First-principles data

ordered Ta0.25Nb0.75Se2, 2D sheet / SevenNet-0 (machine-learned potential) (remark: doubtful: the cell and its end members may not have kept one structure) / energy of mixing from TaSe2 and NbSe2 as such sheets -2.177 meV/atom